DFT results

Within PBEsol + Boltzmann transport, CsCl-structured IrAl(110) dosed with 7.9 C atoms per nm² at random positions and annealed (averaged over 2 configurations, surface cell area 101 Å²) (remark: the same calculation in r2SCAN missed its lab check on pure metals; a wider cell would probably scatter more) is found to have a diffusivity of surface scattering, 1 - p (0 if perfectly specular) of 0.505, a surface-scattering contribution to the resistivity–thickness product per surface, thick-film limit, averaged over current directions of 20.63 μΩ cm nm, a (ρ − ρ_bulk)·d per surface of a thick film, current parallel to [001] of 15.31 μΩ cm nm and a (ρ − ρ_bulk)·d per surface of a thick film, current parallel to [1-10] of 25.77 μΩ cm nm.
Within PBEsol + Boltzmann transport, pristine Si-terminated (100) surface of MnP-type PtSi (slab cut with (Si) as the second layer, 0.81 Å beneath the top one, primitive surface mesh) (remark: the same calculation in r2SCAN missed its lab check on pure metals) is found to have a diffusivity of surface scattering, 1 - p (0 if perfectly specular) of 0.214, a surface-scattering contribution to the resistivity–thickness product per surface, thick-film limit, averaged over current directions of 6.43 μΩ cm nm, a (ρ − ρ_bulk)·d per surface of a thick film, current parallel to [010] of 10.09 μΩ cm nm, a (ρ − ρ_bulk)·d per surface of a thick film, current parallel to [001] of 2.66 μΩ cm nm, a pre-relaxation diffuseness 1 - p of electron scattering (0 if perfectly specular) of 0.245 and a (ρ − ρ_bulk)·d per surface of a thick film in the fully diffuse limit of 30.10 μΩ cm nm.
Within LAK + Boltzmann transport, W(100) (bcc) + 8.1 at./nm² C (random deposition + anneal) (averaged over 2 configurations, surface cell area 161 Å²) (remark: the same calculation in r2SCAN missed its lab check; the bare face reconstructs in this cell) is found to have a diffusivity of surface scattering, 1 - p (0 if perfectly specular) of 0.834 and a one surface's contribution to (ρ − ρ0)d in a thick film of 19.12 μΩ cm nm.
CsCl-type RuAl(110) under a thin melt-quenched Si3N4 layer (layer of 49 atoms per nm², mean of 2 samples, 101 Å² surface cell) was studied in r2SCAN + Boltzmann transport (remark: this method missed its lab check on pure metals; a learned potential made the layer), where its diffusivity of surface scattering, 1 - p (0 if perfectly specular) equals 0.761, its surface-scattering contribution to the resistivity–thickness product per surface, thick-film limit, averaged over current directions equals 8.30 μΩ cm nm, its (ρ − ρ_bulk)·d per surface of a thick film, current parallel to [001] equals 4.55 μΩ cm nm and its (ρ − ρ_bulk)·d per surface of a thick film, current parallel to [1-10] equals 12.05 μΩ cm nm.
bare, smooth C40-TaSi2 (10-11) facet ending in a silicon layer (slab cut with (Si) as the second layer, 0.67 Å beneath the top one, primitive surface mesh) was studied in PBEsol + SOC + Boltzmann transport (remark: the same calculation in r2SCAN missed its lab check on pure metals; a lower electronic state was found but not used), where its diffusivity of surface scattering, 1 - p (0 if perfectly specular) equals 0.529, its surface-scattering contribution to the resistivity–thickness product per surface, thick-film limit, averaged over current directions equals 21.37 μΩ cm nm, its (ρ − ρ_bulk)·d per surface of a thick film, current parallel to [1-210] equals 15.41 μΩ cm nm, its (ρ − ρ_bulk)·d per surface of a thick film, current parallel to [10-1-2] equals 27.33 μΩ cm nm, its pre-relaxation diffuseness 1 - p of electron scattering (0 if perfectly specular) equals 0.556 and its (ρ − ρ_bulk)·d per surface of a thick film in the fully diffuse limit equals 40.36 μΩ cm nm.
hcp Ru(0001) with a flat, clean surface (minimal surface repeat unit) was studied in LAK + Boltzmann transport (remark: the same calculation in r2SCAN missed its lab check), where its diffusivity of surface scattering, 1 - p (0 if perfectly specular) equals 0.035, its one surface's contribution to (ρ − ρ0)d in a thick film equals 0.25 μΩ cm nm, its pre-relaxation diffuseness 1 - p of electron scattering (0 if perfectly specular) equals 0.037 and its (ρ − ρ_bulk)·d per surface of a thick film in the fully diffuse limit equals 7.17 μΩ cm nm.
Within LAK + Boltzmann transport, fcc-Rh(100) + 1 S adatom/cell (surface cell area 116 Å²) (remark: the same calculation in r2SCAN missed its lab check) is found to have a diffusivity of surface scattering, 1 - p (0 if perfectly specular) of 0.604, a one surface's contribution to (ρ − ρ0)d in a thick film of 3.98 μΩ cm nm, a σd (diffuse scattering, per defect) of 18.9 Å² and a Δ(ρt) relative to the clean surface, per defect per nm² of 1.25 μΩ cm nm.
the (111) face of face-centered cubic copper with 0.5 monolayer of copper adsorbed at random lattice positions (averaged over 2 configurations, surface cell area 89 Å²) was studied in PBEsol + Boltzmann transport (remark: the same calculation in r2SCAN missed its lab check), where its diffusivity of surface scattering, 1 - p (0 if perfectly specular) equals 0.563 and its one surface's contribution to (ρ − ρ0)d in a thick film equals 6.51 μΩ cm nm.